Within PBEsol, Cd_Ga (site 2 of 4) in In2Ga4P5As in P3m1, No. 156 (1 in 16) (remark: doubtful) is found to have a total magnetic moment per cell of 0.263 Bohr magnetons and a max. atomic spin moment m_s of 0.021 Bohr magnetons. Within LDA, neutral O_i in titanium manganese oxide TiMn2O6 in P-31m, No. 162 (27-atom cell) (remark: not the ground state) is found to have a total magnetic moment per cell of 18 Bohr magnetons and a max. atomic spin moment m_s of 2.804 Bohr magnetons. Within rVV10, In substituting for Pb in BaPb2C2O6F2 in R-3m (1 in 8) is found to have a total magnetic moment per cell of 1 Bohr magnetons. Within RS-DDH, Cr_Be in zinc-blende beryllium selenide in F-43m, No. 216 (1 in 27) is found to have a total magnetic moment per cell of 4 Bohr magnetons and a max. atomic spin moment m_s of 3.561 Bohr magnetons.